Crystal  Symmetry  Method  B0 [GPa]
trigonal Ba3InSb2O9  P-3m1  DFT (PBEsol)  140
Nb3Mo2CrC2N4  Cm  PET-OMat-S (machine-learned potential)  276
CsTlSe2  I4/mcm  DFT (r2SCAN)  19
TaNb3Ni4  I4mm  MACE-MPA-0 (machine-learned potential)  150